1. HfO2 in Pca21, interstitial O, charge -1, spin 1/2, about C1 symmetry, nucleus: Hf with 8 O at 2.05 to 2.32 Å, 4.31 Å from the atom with the most spin: DD-PBE0 on HSE06 geometries (remark: this charge is never the stable one; the electron may be partly the host's own; the isotropic part lacks core polarization) A_iso(¹⁷⁷Hf) 9.88 MHz, b(¹⁷⁷Hf) in A∥ = a + 2b 4.01 MHz